Calculated properties

compound  system  method  remark  result
bare W(110)  ordered monolayer of the thiol C11H24S (R-SH → RS* + ½ H2, R = undecyl), 4.72 molecules per nm², 1 per cell  rev-vdW-DF2  this kind of calculation missed its lab check; such changes were mostly too negative  ΔWF upon coating -2.05 eV
bare monoclinic HfO2(-111)  ordered monolayer of the thiol C6H6S (R-SH → RS* + H*, R = phenyl, H* on a surface anion), 4.58 molecules per nm², 2 per cell  BEEF-vdW on rev-vdW-DF2 geometries  this kind of calculation missed its lab check; such changes were mostly too negative; protons moved, so the layer isn't quite the equation's product  work function change upon coating (vacuum level shift, no band bending) -1.06 eV